Crystal  Case  Functional  Remark  Gain of s electrons in the atom's sphere (relative to the same atom without the defect)
low-density amorphous InGaZnO<sub>4</sub> (4.75 g/cm³)  In atom (with a share of the trapped electrons; neighbours O at 2.13 and 2.19 Å; nearest metal Zn at 3.25 Å; 3.08 Å from the defect) at an O vacancy holding one H (charge -1; as H on metal; the missing O was bonded to 2 In and 1 Ga; nearest metals Ga at 1.9 Å, In at 2.0 Å, In at 3.1 Å, Zn at 3.1 Å and In at 3.8 Å)  r²SCAN  a learned potential made the glass; it may ionize in a larger cell; metals trap two of the electrons, and in HSE06 such forms are almost never as stable as charge +1  0.34